DFT results

* W2Al [I4/mcm]: DFT (r2SCAN) atomic volume 15.3 Å3/atom
* ZrV4W [F-43m], at 3 GPa: DFT (PBEsol) atomic volume 14.6 Å3/atom
* CaCu2Sn [P4/mmm]: PET-OMat-S (machine-learned potential) atomic volume 19.5 Å3/atom
* tetragonal YCuGa5 [P4/mmm]: MACE-MPA-0 (machine-learned potential) atomic volume 18.4 Å3/atom
* orthorhombic Ti2TaAl5 [Pmmm]: HSE12s atomic volume 15.9 Å3/atom
* tetragonal Cu3InAl2 [P4/mmm]: optB88-vdW (remark: doubtful: it relaxed to a cell whose proportions differ from the given one's by over 8%) atomic volume 15.1 Å3/atom
* orthorhombic cobalt phosphoselenide (CoPSe) [Pmn2_1]: vdW-DF2 atomic volume 16.8 Å3/atom
* tetragonal Pt2Pd3Li [P4/mmm]: vdW-DF2 atomic volume 16.3 Å3/atom